Computed values

Q: What does revPBE give for Ta3NbC4 [P4/mmm]?
A: The DOS within ~0.2 eV of EF is 0.308 states/eV per atom.

Q: What does PBE give for H-phase Ti2AlC (ε_biax = -1% in the (0001) plane)?
A: The DOS within ~0.2 eV of EF is 0.347 states/eV per atom.